{"formula": "SrAs2Se3S", "sg": "P1", "xc": "r2SCAN", "hole mass (harmonic mean over directions) [m_e]": 1.399, "highest zone-centre vibration of the computed cell [cm⁻¹]": 386.9, "energy of mixing from SrAs2S4 and SrAs2Se4 in the P1 structure [meV/atom]": -10.86}
{"formula": "NbPtGa", "sg": "F-43m", "xc": "PBEsol", "remark": "doubtful", "hole mass (harmonic mean over directions) [m_e]": 0.174}
{"formula": "KLiPtF₆", "sg": "P312, #149", "xc": "PBEsol", "remark": "doubtful", "hole mass (harmonic mean over directions) [m_e]": 6.774}
{"formula": "Pb₂NiF₆", "sg": "P3̄, #147", "xc": "HSE06", "hole mass (harmonic mean over directions) [m_e]": 2.250, "largest spin moment on one atom [μB]": 1.803}
{"formula": "InGa₅As₆", "sg": "P31m, #157", "xc": "r2SCAN", "hole mass (harmonic mean over directions) [m_e]": 0.121, "highest zone-centre vibration of the computed cell [cm⁻¹]": 269.8, "energy of mixing from InAs and GaAs in the P63mc structure [meV/atom]": 7.658}
{"formula": "CsPd2H", "sg": "Fd-3m", "xc": "LDA", "remark": "doubtful", "hole mass (harmonic mean over directions) [m_e]": 0.612}
{"formula": "Sc₂MoO₆", "sg": "I4̄2m, #121", "xc": "PBEsol", "hole mass (harmonic mean over directions) [m_e]": 1.890, "shear modulus (Hill average) [GPa]": 54.87, "Young's modulus (Hill average) [GPa]": 147.4, "elastic constant C11 [GPa]": 196.2, "elastic constant C12 [GPa]": 150.9}
{"formula": "Ag₃AuSe₂", "sg": "R32, #155", "xc": "vdW-DF3-opt2", "hole mass (harmonic mean over directions) [m_e]": 0.745}
{"formula": "MgHfIrGa", "sg": "F4̄3m, #216", "xc": "WC", "hole mass (harmonic mean over directions) [m_e]": 0.533}
{"formula": "Al4Ga2SbAs5", "sg": "R3", "xc": "LDA", "hole mass (harmonic mean over directions) [m_e]": 0.190, "energy of mixing from Al2GaSb3 and Al2GaAs3 in the R3 structure [meV/atom]": 16.07}
{"formula": "ScNbS₄", "sg": "P2/c, #13", "xc": "OFR2", "hole mass (harmonic mean over directions) [m_e]": 0.323}
{"formula": "Al3P2As", "sg": "P3m1", "xc": "PBEsol", "hole mass (harmonic mean over directions) [m_e]": 0.307, "shear modulus (Hill average) [GPa]": 43.82, "Young's modulus (Hill average) [GPa]": 111.5, "elastic constant C11 [GPa]": 148.8, "elastic constant C12 [GPa]": 52.90}
{"formula": "BaPtWO₆", "sg": "P312, #149", "xc": "PBEsol", "hole mass (harmonic mean over directions) [m_e]": 1.375, "shear modulus (Hill average) [GPa]": 33.48, "Young's modulus (Hill average) [GPa]": 90.08, "elastic constant C11 [GPa]": 179.3, "elastic constant C12 [GPa]": 105.4}
{"formula": "Mg₃ZnSe₄", "sg": "R3̄m, #166", "xc": "r2SCAN", "hole mass (harmonic mean over directions) [m_e]": 0.610}
{"formula": "Cs₅CuO₂Te", "sg": "P4/mmm, #123", "xc": "PBEsol+U", "remark": "doubtful", "hole mass (harmonic mean over directions) [m_e]": 1.786}
{"formula": "LiMgTlO₃", "sg": "Imm2, #44", "xc": "PBEsol", "remark": "doubtful", "hole mass (harmonic mean over directions) [m_e]": 1.755}